First-principles data

compound & symmetry & case & theory & remark & computed min. direct gap [eV] \\
\hline
AlIn$_{3}$Ge$_{4}$O$_{14}$ & R$\bar{3}$m, #166 & - & B3PW91 & - & 3.708 \\
Ge$_{4}$SeTe$_{3}$ & Pm, #6 & P = 4 GPa & DFT-PBEsol & doubtful: the gap is so narrow that the bands may be crossed or inverted & 0.065 \\